First-principles data

Calculations on a Cr adatom on Ag(100) with RPBE (remark: the same calculation in r2SCAN+rVV10 missed its lab check on barriers) yield a hopping diffusion barrier E_hop along the lowest-barrier direction of 0.439 eV and a surface exchange barrier of 0.423 eV.
With HSE06//r²SCAN+rVV10, we obtain for an isolated Na atom on a single MoTe2 layer (remark: the same calculation in r2SCAN+rVV10 missed its lab check on barriers) a hopping diffusion barrier E_hop along the lowest-barrier direction of 0.050 eV.
Calculations on a P adatom on Cu(110) with RPBE (remark: the same calculation in r2SCAN+rVV10 missed its lab check on barriers) yield a hopping diffusion barrier E_hop along the lowest-barrier direction of 0.391 eV and a hopping diffusion barrier along the second easiest direction of 1.423 eV.
With GGA-PBEsol, we obtain for a single Nb adatom on Ta(100) (remark: the same calculation in r2SCAN+rVV10 missed its lab check on barriers) a hopping diffusion barrier E_hop along the lowest-barrier direction of 0.840 eV.
Calculations on a Sb adatom on Mo(211) with GGA-PBEsol (remark: the same calculation in r2SCAN+rVV10 missed its lab check on barriers) yield a hopping diffusion barrier E_hop along the lowest-barrier direction of 0.493 eV, a hopping diffusion barrier along the second easiest direction of 1.607 eV and a surface exchange barrier of 1.665 eV.
With GGA-PBEsol, we obtain for an isolated Ti adatom on monolayer WS2 under 1.5% biaxial tensile strain (remark: the same calculation in r2SCAN+rVV10 missed its lab check on barriers) a hopping diffusion barrier E_hop along the lowest-barrier direction of 0.653 eV.
Calculations on a single Si adatom on Au(111) with r²SCAN+rVV10 (remark: this method missed its lab check on barriers) yield a hopping diffusion barrier E_hop along the lowest-barrier direction of 0.206 eV and a surface exchange barrier of 0.387 eV.
With GGA-PBEsol, we obtain for Mn/Ir(111) (single adatom, 1.5% biaxial compression) (remark: not checked against measurements) a hopping diffusion barrier E_hop along the lowest-barrier direction of 0.191 eV.
With GGA-PBEsol, we obtain for a single W adatom on Al(111) with Mn in a quarter of its top layer (remark: not checked against measurements; the adatom is metastable, as it's lower once it enters or rearranges the surface; a lower route may have been missed; the adatom is partly embedded, or the surface buckles under it; the added element's arrangement is assumed) a hopping diffusion barrier E_hop along the lowest-barrier direction of 3.364 eV.
Calculations on a Cr adatom on Pt(111) with GGA-PBEsol (remark: the same calculation in r2SCAN+rVV10 missed its lab check on barriers) yield a hopping diffusion barrier E_hop along the lowest-barrier direction of 0.147 eV.
With rev-vdW-DF2, we obtain for one Ni adatom on a single-layer h-BN sheet (remark: the same calculation in r2SCAN+rVV10 missed its lab check on barriers) a hopping diffusion barrier E_hop along the lowest-barrier direction of 0.409 eV.
With r²SCAN+rVV10, we obtain for a W adatom on Ti(0001) (remark: this method missed its lab check on barriers; functionals disagree on its spin) a hopping diffusion barrier E_hop along the lowest-barrier direction of 0.092 eV and a surface exchange barrier of 1.117 eV.